Calculated properties

crystal; case; method; remark; out-of-plane IR intensity per cell [km/mol]
α-cristobalite SiO2(101) with a single-silanol density of 4.9 nm⁻²; "band of the skeletal bend at CH bonded to two C and Hf (mixed with the bend of CH bonded to two C and Hf; skeletal bend at Hf bonded to 11 C and O; the higher in wavenumber of 2 such; 4 modes per cell) at the reacting site after the step O-H* + HfCp2Me2 → O-Hf(C5H5)2Me* + CH4, 1.6 nm² per periodic cell"; rev-vdW-DF2; "not checked against measurements; the product may have lower forms"; 3.7